Ti substituting for Si at the coincidence interface of C54 TiSi2(001) with Ru(0001), one antisite atom per 0.79 nm², matched at 1:3 surface cells, rotated by 29.9°, Ru strained by 2% and 1.4%, with a the shortest axis and c the longest | r2SCAN (remark: not checked against measurements; an idealized interface, with no sites tried inside the Ru) | min E_seg vs. substitutional solute in bulk TiSi₂ (E_seg < 0: segregation favored) -0.76 eV
B substituting for Si at the coincidence interface of C54 TiSi2(001) with Ta-terminated WC-type TaN(0001), substituting on the most compressed Si site, one solute atom per 1.38 nm², matched at 7:19 surface cells, rotated by 4.2°, TaN strained by -1.2% and -1.8%, with a the shortest axis and c the longest | r2SCAN (remark: not checked against measurements; an idealized interface, with no sites tried inside the TaN; the host has moments that may be an artifact) | segregation energy from substitutional solution in the TiSi₂ bulk (negative when the solute is bound) -0.47 eV
Sn substituting for Ti at the (011) twin boundary in C54 TiSi2, substituting on the most open Ti site, one solute atom per 1.13 nm², with a the shortest axis and c the longest | r2SCAN (remark: not checked against measurements) | segregation energy from substitutional solution in the TiSi₂ bulk (negative when the solute is bound) -0.95 eV
Si substituting for Ti at the coincidence interface of C54 TiSi2(001) with bcc Ta(110), one antisite atom per 1.18 nm², matched at 6:15 surface cells, rotated by 10.7°, Ta strained by 1.6% and 0.2%, with a the shortest axis and c the longest | PBEsol (remark: not checked against measurements; an idealized interface, with no sites tried inside the Ta) | min E_seg vs. substitutional solute in bulk TiSi₂ (E_seg < 0: segregation favored) -3.10 eV